Calculated properties

| formula | symmetry | case | theory | remark | enthalpy with the P3121 phase taken as zero [meV/atom] |
|---|---|---|---|---|---|
| Se | C2/m, monoclinic | P = 1.5 GPa | SCAN | doubtful: it includes the strain energy of another functional's geometry | 145.2 |
| AlSbO4 | I-4 | at 1.5 GPa | PET-OMat-S (machine-learned potential) | - | 30.52 |
| BPO4 | P3_221, trigonal | P = 15 GPa | PET-OMat-S+D3(BJ) (machine-learned potential) | - | -0.03 |